Computed values

NaLi16Tl15Zn16S32 (space group P1)
functional: r2SCANh
D_calc: 5.25 g cm⁻³
energy relative to the most stable decomposition products: 40 meV atom⁻¹

ThPb (space group I4_1/amd)
functional: r²SCAN
D_calc: 11.85 g cm⁻³
energy relative to the most stable decomposition products: 131 meV atom⁻¹
cohesive energy (E_coh): 4.73 eV per atom
DOS at E_F: 0.86 per eV per atom
observed: density 12.51 g/cm³ (tetragonal, related to α-ThSi2, X-ray density, X-ray powder diffraction)

SnTe3O8 (space group Ia-3)
functional: r²SCAN
D_calc: 5.86 g cm⁻³
energy relative to the most stable decomposition products: -17 meV atom⁻¹
cohesive energy (E_coh): 4.01 eV per atom
observed: density 6.04 g/cm³ (cubic, calculated from lattice parameter, X-ray density)

BaSm2FeS5 (space group I4/mcm)
functional: r²SCAN
D_calc: 5.30 g cm⁻³
energy relative to the most stable decomposition products: 30 meV atom⁻¹

Ba7Mo4O19 (space group C2/m)
functional: r²SCAN
D_calc: 6.16 g cm⁻³
energy relative to the most stable decomposition products: 4 meV atom⁻¹
cohesive energy (E_coh): 5.83 eV per atom

Ga16RhSn7O32 (space group Cm)
functional: r²SCAN
D_calc: 5.15 g cm⁻³
energy relative to the most stable decomposition products: 149 meV atom⁻¹
cohesive energy (E_coh): 4.70 eV per atom

Hf15NbO32 (space group P1)
functional: r²SCAN
D_calc: 9.86 g cm⁻³
energy relative to the most stable decomposition products: 9 meV atom⁻¹
cohesive energy (E_coh): 7.75 eV per atom

CaAu11Al (space group C2/m)
functional: r²SCAN
D_calc: 15.22 g cm⁻³
energy relative to the most stable decomposition products: 15 meV atom⁻¹
cohesive energy (E_coh): 3.61 eV per atom
DOS at E_F: 0.27 per eV per atom

YZrSb (space group I4/mmm)
functional: r²SCAN
D_calc: 6.58 g cm⁻³
energy relative to the most stable decomposition products: 15 meV atom⁻¹
cohesive energy (E_coh): 5.05 eV per atom
DOS at E_F: 0.94 per eV per atom

HfZr3N4 (space group Cmmm)
functional: r²SCAN
D_calc: 8.83 g cm⁻³
energy relative to the most stable decomposition products: 33 meV atom⁻¹
cohesive energy (E_coh): 7.25 eV per atom
DOS at E_F: 0.32 per eV per atom

KAgHfTe3 (space group P2_1/m)
functional: r2SCAN+rVV10
D_calc: 6.47 g cm⁻³
energy relative to the most stable decomposition products: -39 meV atom⁻¹
cohesive energy (E_coh): 3.95 eV per atom

YIrSi (space group Pnma)
functional: LDA
D_calc: 9.98 g cm⁻³
energy relative to the most stable decomposition products: -36 meV atom⁻¹
DOS at E_F: 0.39 per eV per atom

MgCd3Te4 (space group I-42m)
functional: r2SCAN+rVV10
D_calc: 5.28 g cm⁻³
energy relative to the most stable decomposition products: 2 meV atom⁻¹
cohesive energy (E_coh): 2.62 eV per atom

TbAgAs2 (space group Pnma)
functional: r2SCAN+rVV10
D_calc: 8.51 g cm⁻³
energy relative to the most stable decomposition products: 13 meV atom⁻¹
DOS at E_F: 0.12 per eV per atom

InAl2As3 (space group Cc)
functional: r²SCAN
D_calc: 4.44 g cm⁻³
energy relative to the most stable decomposition products: 4 meV atom⁻¹
cohesive energy (E_coh): 3.58 eV per atom

InAs (indium monoarsenide) (space group P4/nmm)
functional: r2SCAN+rVV10
D_calc: 6.50 g cm⁻³
energy relative to the most stable decomposition products: 294 meV atom⁻¹
cohesive energy (E_coh): 2.92 eV per atom
DOS at E_F: 0.25 per eV per atom
observed: InAs (F-43m): cohesive energy 3.1 eV per atom (298 K); InAs (sphalerite, F-43m): density 5.66 g/cm³